First-principles data

- LaH2F in P6_3mc: RPA@r2SCAN mixing energy relative to LaF3 and LaH3 in the P63/mmc structure 51.73 meV/atom